Calculated properties

Crystal & Space group & Functional & Remark & Result \\
\hline
NiAlTeO$_6$ & P4$_2$nm & r2SCAN+U & - & largest spin moment within a sphere 1.03 μB; best other order less best altermagnet -34 meV per magnetic atom \\
kröhnkite (Na$_2$Cu(SO$_4$)$_2$·2H$_2$O) & - & r2SCAN meta-GGA & - & electron density of states mass 12 m_e; effective density of conduction states at 300 K 1e+21 per cm³; distance to the next conduction band of its spin 0.00 eV; distance to the conduction bottom of the other spin 3.68 eV; hole mass 9.3 m_e; hole density of states mass 7.8 m_e \\
Ni2As2O7 & P1 & r2SCAN+U & - & elastic constant (C24) 14.1 GPa; elastic constant (C25) 8.3 GPa; elastic constant (C26) 4.9 GPa; elastic constant (C34) 1.4 GPa; elastic constant (C35) -12.1 GPa; elastic constant (C36) 4.4 GPa \\
Ra2PoO4 & I4/mmm & r2SCAN meta-GGA & - & electron density of states mass 0.33 m_e; effective density of conduction states at 300 K 4.8e+18 per cm³; distance to the next conduction band 0.42 eV; hole mass 0.14 m_e; hole density of states mass 0.59 m_e; effective density of valence states at 300 K 1.1e+19 per cm³ \\
LiBiSe$_2$ & R$\bar{3}$m & HSE06 hybrid DFT & - & calculated least direct gap 1.57 eV; calculated band gap with spin-orbit coupling 0.84 eV; calculated least direct gap with spin-orbit coupling 0.84 eV \\
Au$_2$ScO$_4$ & C2/c & r2SCAN meta-GGA & - & field gradient Vzz (Sc) 2.39 ×10²¹ V/m²; field gradient's asymmetry (Sc) 0.76; quadrupole coupling size (Sc) 12.7 MHz; highest NQR line (Sc) 2.56 MHz \\
BiCrF$_5$ & C2/c & r2SCAN+U & - & mean Bader charge (Bi) 2.28 e; mean Bader charge (Cr) 1.62 e; mean Bader charge (F) -0.78 e \\
CrMn2CuN & P-4m2 & r2SCAN meta-GGA & - & nearest neighbours (Cr–N) 1.97 Å; nearest neighbours (Mn–N) 1.97 Å; nearest neighbours (Mn–Cu) 2.67 Å \\
Cs$_3$YPu$_2$Se$_6$ & C2/m & r2SCAN+rVV10 shifted to the HSE06 gap & - & calculated onset above band gap 0.21 eV; onset of direct absorption at 10 per μm 3.57 eV; direct absorption at 589 nm 0.00 per μm; efficiency of an ideal solar cell 0.5 μm thick by direct absorption 9.7 % \\
Y$_6$Ru$_5$Rh & Immm & r2SCAN meta-GGA & - & bulk modulus 119 GPa \\
Y$_{10}$RuAg$_3$ & P6$_3$/mmc & r2SCAN meta-GGA & - & energy of formation -0.2 eV/atom \\
Y$_3$MgNi$_8$ & R3m & r2SCAN meta-GGA & - & electrons per atom (filled shells, Y 4d) 2.5; band centre from the Fermi level (filled shells, Y 4d) -2.55 eV; electrons per atom (filled shells, Ni 3d) 8.9; band centre from the Fermi level (filled shells, Ni 3d) -1.83 eV \\
Ta$_2$V$_3$Mo$_6$ & C2/m & r2SCAN meta-GGA & - & volume 15 Å³/atom \\
ULi$_{2}$I$_{6}$ & P$\bar{3}$1c, no. 163 & r2SCAN+rVV10 & - & mean electron mass 28.00 m_e \\
Ca$_3$TaNb$_2$N$_6$ & C2/m & r2SCAN meta-GGA & - & interband ε2 (0.5 eV) 4.3; interband ε2 (0.75 eV) 2.5; interband ε2 (1 eV) 2.8; interband ε2 (1.25 eV) 2.5; interband ε2 (1.5 eV) 2.2; interband ε2 (2 eV) 1.7 \\
Rh5PdPt6 & Immm & r2SCAN meta-GGA & metallic, and in good metals electrons carry most of the heat & bulk over shear modulus 2.39; longitudinal sound speed 4.61 km/s; transverse sound speed 2.39 km/s; mean sound speed 2.67 km/s; Debye temperature 325 K; minimum lattice thermal conductivity 0.87 W/(m K) \\
IrPd$_2$Zn$_4$ & I4/mmm & r2SCAN meta-GGA & metallic, and in good metals electrons carry most of the heat & bulk over shear modulus 2.51; longitudinal sound speed 4.74 km/s; transverse sound speed 2.42 km/s; mean sound speed 2.71 km/s; Debye temperature 326 K; minimum lattice thermal conductivity 0.87 W/(m K) \\
Mg$_4$Ga$_2$Al & P$\bar{1}$ & r2SCAN meta-GGA & - & nearest neighbours (Ga–Al) 2.52 Å; nearest neighbours (Ga–Ga) 2.52 Å; nearest neighbours (Mg–Ga) 2.74 Å \\
CoNi2CuN & P4/mmm & r2SCAN meta-GGA & - & states at the Fermi level 0.57 per eV per atom \\
Cu$_2$PdSi & I$\bar{4}$m2 & r2SCAN meta-GGA & - & unscreened plasma energy of free electrons 7.35 eV; least unscreened plasma energy over polarisations 7.16 eV; lowest plasmon 17.57 eV; plasmonic quality −ε1/ε2 at 633 nm 0.49; sunlight absorbed by an opaque piece 31 %; daylight through a 10 nm film 37 % \\
KNd(CO$_3$)$_2$ & Pmn2$_1$ & r2SCAN meta-GGA & - & electron mass (along b) 1.6 m_e; electron mass (along a) 1.8 m_e; electron mass (along c) 4.8 m_e \\
rocksalt mercury polonide & - & r2SCAN+rVV10 & - & permittivity at 633 nm (ε1) -3.5; permittivity at 633 nm (ε2) 43 \\
C$_{19}$H$_{18}$O & C2 & HSE06 hybrid DFT & - & calculated band gap 3.5 eV \\
HfTiZnAl & P4mm & r2SCAN meta-GGA & - & absorption of a small sphere in water (400 to 700 nm) 16 μm²/μm³; absorption of a small sphere in water (700 to 1350 nm) 5.6 μm²/μm³ \\